| formula | space group | system | theory | remark | ionization potential [eV] | lab value |
|---|---|---|---|---|---|---|
| Al8Te4SeS3 | - | neutral Se-on-Te antisite (site 1 of 2) in a sheet, 32-atom cell | MS2 | - | 5.49 | - |
| orthorhombic MgCoO2 | Pmn21, orthorhombic | (100) surface, 8.2 Å thin film | DFT (r2SCAN) | not the ground state | 3.98 | - |
| wurtzite gallium arsenide | P63mc, hexagonal | (10-10) surface, 6.9 Å thin film | PBE0@PBE | - | 5.67 | GaAs (F-43m): ionisation energy 5.5 eV (photoemission threshold) |
| monoclinic Bi3SbS3Te3 | Pm, monoclinic | nanosheet, 2L | PBE+D3(BJ) | doubtful | 5.46 | - |
| CdI2-type platinum diselenide | - | nanosheet, 1 monolayer | DFT (PBEsol) | - | 5.68 | - |
| WSeTe | P63mc | sheet, 1 layer | DFT-LDA | doubtful | 5.29 | - |
| CsLaNF | R3m | (11-20) surface, 7.7 Å film | DFT (r2SCAN) | - | 1.88 | - |
| w-boron nitride | P63mc, hexagonal | (10-10) surface, 11.0 Å thin film | HSEsol | - | 7.30 | - |